Computed values

amorphous HfO₂ with 6.7×10¹⁴ OH/cm², inhibitor layer of trimethoxy(propyl)silane (bound by Si(nPr)(OMe)3 + H* → SiC5H13O2* + CH4O), supercell area of 1.19 nm² / optB88-vdW//r2SCAN+rVV10 (remark: r2SCAN+rVV10 missed its lab check on layers' densities and losses; one patch of a glass that a learned potential made) / saturation coverage (until sites run out or further molecules gain over 0.6 eV less than the first): 2.5 molecules per nm²
amorphous SiO₂ with 4.1×10¹⁴ OH/cm², inhibitor layer of p-toluidine (bound by toluidine + OH* → C7H8N* + H2O), supercell area of 1.45 nm² / HSE06-D3(BJ)//r2SCAN+rVV10 (remark: r2SCAN+rVV10 missed its lab check on layers' densities and losses; one patch of a glass that a learned potential made; the full layer is unfavourable at 200 °C and 100 Pa; the slab has a lower form; this layer may not form) / saturation coverage (until sites run out or further molecules gain over 0.5 eV less than the first): 3.4 molecules per nm²
amorphous Al2O3 with 7.2 OH per nm², inhibitor layer of pentanenitrile (bound by BuCN + H* → C5H10N*), 1.11 nm² cell / r2SCAN+rVV10 (remark: this method missed its lab check on layers' densities and losses; one patch of a glass that a learned potential made; sensitive to the site; the slab has a lower form; this layer may not form) / saturation coverage (until sites run out or further molecules gain over 0.5 eV less than the first): 4.5 molecules per nm²
bare Cu(110), inhibitor layer of aniline (bound by aniline → C6H6N* + ½ H2), 1.08 nm² cell / r2SCAN+rVV10 (remark: this method missed its lab check on layers' densities and losses) / saturation coverage (until sites run out or further molecules gain over 0.9 eV less than the first): 3.7 molecules per nm²